BiZr4N2S [P-6m2] | r2SCAN | ε_1 at 633 nm: -4.5 | imaginary relative permittivity (2nk) at 633 nm: 22
LaCu5Au7 [Imm2] | r2SCAN | ρλ along the worst axis: 21.6 ×10⁻¹⁶ Ω m²